compound, functional, dipole moment [D], HOMO energy [eV], calculated HOMO-LUMO gap [eV], zero-point energy [kJ/mol], standard entropy at 298 K [J/(mol K)], harmonic wavenumber of the strongest infrared band [cm-1]
gaseous IrF6, PBE0-D3(BJ), 0.00, -11.24, 4.10, 39.3, 355, 734